Calculated properties

formula	space group	system	theory	remark	result
H<sub>3</sub>PO<sub>4</sub>-induced splitting of Si(OSiH<sub>3</sub>)F<sub>2</sub>-OSiH<sub>3</sub> (SiO<sub>2</sub> model cluster) at its Si–O bond under aqueous conditions	-	1 M etchant, 6 more waters treated explicitly, associative channel	ωB97M-V/C-PCM//B3LYP-D4	this method missed its lab check	largest free energy barrier at 25 °C measured from the reactants or any preceding minimum 95.6 kJ/mol; log10(k<sub>Eyring</sub>/s⁻¹) per bond at 25 °C with 1 mol/L etchant -3.9
La on Mo's site in free-standing monolayer 2H-MoTe2	-	-	rev-vdW-DF2	such values missed their lab check	trap level E<sub>t</sub> − E<sub>v</sub> (−/2−) 1.10 eV; trap depth E<sub>c</sub> − E<sub>t</sub> (−/2−) 0.01 eV; defect level ε(-1/-2) with respect to the vacuum level -3.98 eV
zircon-type ZrSiO<sub>4</sub>	-	vacancy-vacancy pair (VO–VO), charge -3, spin 1/2, about C1 symmetry, nucleus: Zr with 6 O at 2.20 to 2.68 Å and 1 Zr at 3.09 Å, with the most spin	DD-PBE0 on HSE06 geometries	hardly checked against measurements for such a metal; much of the isotropic part may be the PAW potential's error; the isotropic part is numerically unsure by about 3 MHz; the orbital term is left out, and may be large; the isotropic part lacks core polarization	a<sub>iso</sub>(⁹¹Zr) 89.2 MHz
amorphous In<sub>2</sub>O<sub>3</sub> (a-In<sub>2</sub>O<sub>3</sub>)	-	O atom (neighbours In at 2.12 Å (which has 6 O), In at 2.14 Å (3 O), In at 2.15 Å (6 O); 2.67 Å from the defect) at an O vacancy holding two H (charge 0; as two H on metals; the missing O was bonded to 3 In; nearest metals In at 2.2 Å, In at 2.3 Å, In at 2.4 Å, In at 3.2 Å and In at 3.2 Å)	LAK ΔSCF on r2SCAN geometries	not checked against measurements; a learned potential made the glass	O 1s BE shift vs. mean O BE of the defect-free film -0.22 eV
wurtzite GaN	P6<sub>3</sub>mc	vacancy-oxygen pair (VGa–ON), M<sub>tot</sub> = 1 μ_B at q = +1, M<sub>tot</sub> = 2 μ_B at q = 0	DFT-r2SCAN	the spin is unsure; may be a broken-symmetry spin state; such barriers missed their lab check, and real ones can be far lower	classical thermal barrier for electron capture from the 1D configuration-coordinate model, starting charge state +1 2.32 eV; nonradiative electron capture barrier in the Marcus approximation, charge state +1 before capture 2.32 eV; ΔE<sub>b</sub> for hole capture, q = 0 (classical, from potential energy curves along the configuration coordinate) 0.01 eV; E<sub>b</sub> (Marcus), hole capture, q = 0 0.01 eV
3C-SiC	F-43m	Cu on C's site, charge +2, 1 unpaired electron	DFT-r2SCAN	rough, as its electronic state depends on the k-points	on-site force constant of Cu along the softest direction 9.1 eV/Å²; Cu self-force constant in the principal direction of intermediate stiffness 11.2 eV/Å²; Cu self-force constant along the stiffest principal axis 18.5 eV/Å²
C on Si's site near the interface of SiO2 on 4H-SiC(11-20)	-	0.6 Å into the amorphous SiO2 from interface 2, at a site bonded to 1 C + 3 O	DFT-r2SCAN	one site in one model; involves a charge that breaks a bond of the interface's own; its depth differs with its charge; the same calculation in HSE06 missed its lab check	thermodynamic transition level ε(-1/-2) relative to the 4H-SiC valence band maximum 2.46 eV
the gas-phase dissociation Hf(NMe2)3(NSi2H6) → Hf(NMe2)3 + NSi2H6	-	-	r2SCAN-D4//ωB97X-D3(BJ)	not checked against measurements	BDE at 0 K 4.87 eV